Calculated properties

ordered BiSb0.25As0.75 in R3m, No. 160 by RPBE+D3 → density of states within about 0.4 eV of the Fermi energy 0.149 states/eV per atom
CdAg3 in P63/mmc, No. 194, point defect V_Ag×, silver-rich, 24 atoms/cell by DFT (LDA) (remark: doubtful: it includes the strain energy of another functional's geometry) → defect formation energy 0.94 eV
VInO3 (001) surface in Pnma, No. 62, 10.4 Å thick film by DFT-PBEsol → density of states within about 0.2 eV of the Fermi energy 0.427 states/eV per atom, spin polarization P close to the Fermi level 95.60 %, highest spin magnetic moment among all atomic sites 1.194 Bohr magnetons
BiYbSb in Amm2, No. 38 by PET-OMat-S (machine-learned potential) → E_f -0.49 eV per atom
InZnScO4 in R3m, No. 160, point defect V_Sc×, 28-atom cell, chemical potentials of the pure elements by DFT (LDA) → defect formation energy 12.79 eV
ordered K0.5Li0.5BiAlTaO6 in I4mm, No. 107 by DFT-PBE (remark: doubtful: the cell and its end members may not have kept one structure) → ΔE_mix vs. P4mm KBiAlTaO6 and P4mm LiBiAlTaO6 -2.266 meV atom⁻¹
Sn3Cu2AuNi6 in P-3m1, No. 164 by MACE-MPA-0 (machine-learned potential) → lowest ω_opt(Γ) (< 0 if imaginary) 41.95 cm^-1
SnPb3O4 in Pm, No. 6, sheet, number of layers: 1 by rev-vdW-DF2 → E_f -1.23 eV per atom
ordered In0.25Ga0.75P0.75As0.25 in P1, No. 1 by MACE-MPA-0 (machine-learned potential) → volume 23.0 Å³ per atom
InGa3Se2S2 in P3m1, As substituting for S (next to 3 In), 1 in 8 by PBE+D3(BJ) → theoretical electronic gap between occupied and empty levels 0.000 eV
wurtzite ZnS in P63mc by HSE06@PBE → theoretical E_g (direct) 3.465 eV; vs experiment: band gap 3.91 eV (2H, 2 K, gap at Gamma)
CoMoSi in F-43m, No. 216 by PET-OMat-S (machine-learned potential) → Voigt–Reuss–Hill shear modulus 66.33 GPa, Hill-averaged Young's modulus 176.8 GPa, stiffness matrix element C11 268.4 GPa, stiffness matrix element C12 130.9 GPa, stiffness matrix element C44 64.76 GPa
NiCuAl in Cm, (010) surface, 4.1 Å film by EAM (force field) → E_surf 1.66 J m-2
Ge3N4, (0001) film, ~8 Å thick, outermost N replaced by Sb by HSE06@PBE → ionization energy 5.71 eV
AgCo (11-20) surface in R-3m, No. 166, 6.7 Å thick film by DFT-PBEsol → E_surf 1.39 J m-2
ordered Ba0.5Sr0.5ZnOS (010) surface in Amm2, No. 38, 5.8 Å thick film by HSEsol → theoretical E_g (direct) 3.171 eV